Simulation summary

crystal, symmetry, system, theory, remark, result
Si (silicon), -, "nearest-neighbor Fᵢ–Zn_Si pair, charge 0, spin 1/2, about Cs symmetry, nucleus: Si with 4 Si at 2.35 to 2.36 Å, 5.77 Å from the atom with the most spin", r2SCAN on HSE06 geometries, -, N↑ − N↓ in the atom's Voronoi cell 0.015 electrons
4H-SiC, P63mc, "Al on Si's site, 4H polytype, charge 0, spin 1/2, on the hexagonal site of Si, about C1 symmetry, nucleus: Si with 4 C at 1.86 to 1.90 Å, 4.83 Å from the atom with the most spin", HSE06, the cell is far too small for this state; sensitive to the k-mesh, N↑ − N↓ in the atom's Voronoi cell 0.005 electrons; s-orbital spin population in the atom's PAW sphere -0.001 electrons; Np↑ − Np↓ in the atom's PAW sphere 0.003 electrons; Nd↑ − Nd↓ in the atom's PAW sphere 0.005 electrons